Computed values

Task: estimate the RPBE + harmonic transition-state theory on rescaled rev-vdW-DF2 geometries and vibrations result for F out-diffusion at the Si/Ti-terminated TiSi(210) surface (axes b < c < a, 1.0 F atoms/nm², from its most stable site up to 2.15 Å deep to that on the surface) (remark: not checked against measurements; a host atom moved far off its site).
Answer: lg(k/s⁻¹) at 200 °C 8.7, lg(k/s⁻¹) at 300 °C 9.4 and lg(k/s⁻¹) at 400 °C 9.9

Task: estimate the r2SCAN+rVV10 + harmonic transition-state theory on rescaled rev-vdW-DF2 geometries and vibrations result for outward S diffusion at Ru(10-11) (1.5 S atoms/nm² coverage, out of the favoured site 2.15 to 4.3 Å below the surface into the favoured surface site) (remark: not checked against measurements; a host atom moved far off its site; the saddle leads to a state with a displaced host atom).
Answer: lg(k/s⁻¹) at 200 °C 8.2, lg(k/s⁻¹) at 300 °C 9.1 and lg(k/s⁻¹) at 400 °C 9.7

Q: What does rev-vdW-DF2 + harmonic transition-state theory give for inward migration of atomic fluorine at the (111) surface of molybdenum (1.9 × 10¹⁴ F atoms/cm², from the preferred adsorption site to the preferred site up to 2.15 Å below the surface) (remark: not checked against measurements)?
A: The lg(k/s⁻¹) at 200 °C is -48.8, the lg(k/s⁻¹) at 300 °C is -38.1 and the lg(k/s⁻¹) at 400 °C is -30.6.

Q: What does r2SCAN+rVV10 + harmonic transition-state theory on rescaled rev-vdW-DF2 geometries and vibrations give for outward diffusion of B at the ferromagnetic Ni(100) surface (1.8 B atoms/nm², from its most stable site up to 2.15 Å deep to that on the surface) (remark: not checked against measurements; a host atom moved far off its site)?
A: The lg(k/s⁻¹) at 200 °C is 6.1, the lg(k/s⁻¹) at 300 °C is 7.3 and the lg(k/s⁻¹) at 400 °C is 8.1.

Task: estimate the RPBE + harmonic transition-state theory on rescaled rev-vdW-DF2 geometries and vibrations result for inward migration of atomic sulfur at the (110) surface of niobium (1.6 S nm⁻², initial state: lowest-energy site ≤ 2.15 Å deep, final state: lowest-energy site 2.15–4.3 Å deep) (remark: not checked against measurements; a host atom moved far off its site).
Answer: lg(k/s⁻¹) at 200 °C -6.6, lg(k/s⁻¹) at 300 °C -3.2 and lg(k/s⁻¹) at 400 °C -0.8

Q: What does RPBE + harmonic transition-state theory on rescaled rev-vdW-DF2 geometries and vibrations give for inward migration of atomic oxygen at the (111) surface of palladium (6 O adatoms per cell (10.1 per nm²), the least tightly bound one going from its lowest-energy adsorbed state to its lowest-energy absorbed state up to 2.15 Å deep, the rest staying on the surface) (remark: not checked against measurements; the highest saddle may be that of a move along the surface; rough, as the saddle is mainly a motion of other atoms; the saddle leads to a state with another adatom moved)?
A: The lg(k/s⁻¹) at 200 °C is 7.4, the lg(k/s⁻¹) at 300 °C is 8.4 and the lg(k/s⁻¹) at 400 °C is 9.1.

Task: estimate the transition-state theory on r2SCAN+rVV10 result for the reaction Zr-O + H2S → Zr-SH + H-O of one molecule with one Zr-O bond in amorphous ZrO2 (at one 2.04 Å bond picked as typical, with the attacked Zr bonded to 6 O, and the leaving O to 3 Zr at angles of 106° and 142° to the bond) (remark: not checked against measurements; a learned potential made the glass; other bonds change too; the search is unsure in glasses with a metal; the attacked bond doesn't fully break; no tunnelling or back reaction).
Answer: log10 of the reaction rate constant k in s⁻¹ at 400 °C, starting from the molecular precursor state beside the bond 8.5, log10 of the number of reactions per bond per second at 400 °C when equilibrated with the gas at 1 bar -17.8, log10 of the reaction rate constant k in s⁻¹ at 900 °C, starting from the molecular precursor state beside the bond 10.5 and log10 of the number of reactions per bond per second at 900 °C when equilibrated with the gas at 1 bar -8.4

Task: estimate the RPBE + harmonic transition-state theory on rescaled rev-vdW-DF2 geometries and vibrations result for N diffusion into the Si-terminated NbSi2(10-12) surface (1.0 × 10¹⁴ N atoms/cm², from the preferred adsorption site to the preferred site up to 2.15 Å below the surface) (remark: not checked against measurements).
Answer: lg(k/s⁻¹) at 200 °C -7.1, lg(k/s⁻¹) at 300 °C -3.5 and lg(k/s⁻¹) at 400 °C -1.1

Q: What does BEEF-vdW + harmonic transition-state theory on rescaled rev-vdW-DF2 geometries and vibrations give for outward diffusion of C at the Si/Ti-terminated C54-TiSi2(131) surface (axes a < b < c, 1.4 C atoms/nm², from its most stable site up to 2.15 Å deep to that on the surface) (remark: not checked against measurements; a host atom moved far off its site; a lower minimum on the inner side makes the barrier from there higher; the highest saddle may be that of a move along the surface; rough, as the saddle is mainly a motion of other atoms; the saddle leads to a state with a displaced host atom)?
A: The lg(k/s⁻¹) at 200 °C is 9.5, the lg(k/s⁻¹) at 300 °C is 10.1 and the lg(k/s⁻¹) at 400 °C is 10.5.

Task: estimate the BEEF-vdW + harmonic transition-state theory on rescaled rev-vdW-DF2 geometries and vibrations result for inward diffusive transport of hydrogen at the aluminum termination of θ-CuAl2(001) (hydrogen coverage 1.4 nm⁻², from the most favorable site on the surface to the most favorable one at most 2.15 Å beneath it, neglecting quantum tunneling) (remark: not checked against measurements).
Answer: lg(k/s⁻¹) at 200 °C 2.7, lg(k/s⁻¹) at 300 °C 4.5 and lg(k/s⁻¹) at 400 °C 5.7

Q: What does r2SCAN+rVV10 + harmonic transition-state theory on rescaled rev-vdW-DF2 geometries and vibrations give for O diffusion into the Sc-terminated ScSi(010) surface (b > a > c, O adlayer at 5.2 atoms nm⁻², 3 per cell, its weakest-bound atom from the most stable surface site to the most stable site no deeper than 2.15 Å, other adatoms left on the surface) (remark: not checked against measurements)?
A: The lg(k/s⁻¹) at 200 °C is 2.5, the lg(k/s⁻¹) at 300 °C is 4.3 and the lg(k/s⁻¹) at 400 °C is 5.6.

Q: What does transition-state theory on r2SCAN+rVV10 give for the reaction Al-O + HCl → Al-Cl + H-O of one molecule with one Al-O bond in Al2SiO5 (amorphous) (one bond selected for low ETS, r = 1.92 Å, CN(attacked Al) = 5 O, CN(leaving O) = 3 Al, θ(Al–O–Al) = 124° and 127° relative to the bond) (remark: not checked against measurements; a learned potential made the glass; the search is unsure in glasses with a metal; no tunnelling or back reaction)?
A: The log10 of the reaction rate constant k in s⁻¹ at 400 °C, starting from the molecular precursor state beside the bond is 10.2, the log10 of the number of reactions per bond per second at 400 °C when equilibrated with the gas at 1 bar is 7.5, the log10 of the reaction rate constant k in s⁻¹ at 900 °C, starting from the molecular precursor state beside the bond is 11.3 and the log10 of the number of reactions per bond per second at 900 °C when equilibrated with the gas at 1 bar is 6.8.